Simulation summary

Within rev-vdW-DF2, FeTaTe$_4$ (P2/m, monoclinic) is found to have a mean density of states in a window of roughly ±0.2 eV centred on E$_F$ of 0.516 states/eV per atom, a spin polarization ratio near the Fermi energy of -33.75 % and a largest local magnetic moment (spin contribution) of 0.757 Bohr magnetons. rock-salt ScN (Fm-3m) was studied in DFT (PBEsol), where its mean density of states in a window of roughly ±0.2 eV centred on E$_F$ equals 0.029 states/eV per atom, its shear modulus (VRH average) equals 169.3 GPa, its modulus of elasticity (Hill average) equals 402.7 GPa, its elastic tensor component C$_{11}$ equals 437.5 GPa, its elastic tensor component C$_{12}$ equals 105.0 GPa and its elastic tensor component C$_{44}$ equals 171.4 GPa. Ti2AlC MAX phase (P63/mmc) was studied in DFT (LDA), where its mean density of states in a window of roughly ±0.2 eV centred on E$_F$ equals 0.339 states/eV per atom. Within DFT (LDA), FePtNi2 (Pmmm) (-2.4% biaxial strain in the (001) plane) is found to have a mean density of states in a window of roughly ±0.2 eV centred on E$_F$ of 1.132 states/eV per atom, an average Fermi velocity of 2.628 10⁵ m/s, a spin polarization ratio near the Fermi energy of -29.99 %, a largest local magnetic moment (spin contribution) of 2.595 Bohr magnetons, a strain energy per atom of 16.44 meV per atom and a direction-averaged in-plane stress σ$_{ip}$ (positive for tension) of -9.527 GPa. TaSiAs (P4/nmm, tetragonal) was studied in DFT (PBEsol), where its mean density of states in a window of roughly ±0.2 eV centred on E$_F$ equals 0.246 states/eV per atom. Within DFT (PBE), HfSeTe (P3m1, trigonal) is found to have a mean density of states in a window of roughly ±0.2 eV centred on E$_F$ of 0.217 states/eV per atom and an average Fermi velocity of 4.196 10⁵ m/s. MnWSi$_2$ (Amm2, orthorhombic) was studied in DFT (PBEsol), where its mean density of states in a window of roughly ±0.2 eV centred on E$_F$ equals 0.662 states/eV per atom and its average Fermi velocity equals 2.611 10⁵ m/s. Within DFT (PBE), alpha-titanium (P6$_3$/mmc, hexagonal) ((10$\bar{1}$0)-plane biaxial strain: -2.4%) is found to have a mean density of states in a window of roughly ±0.2 eV centred on E$_F$ of 1.091 states/eV per atom and an average Fermi velocity of 2.605 10⁵ m/s.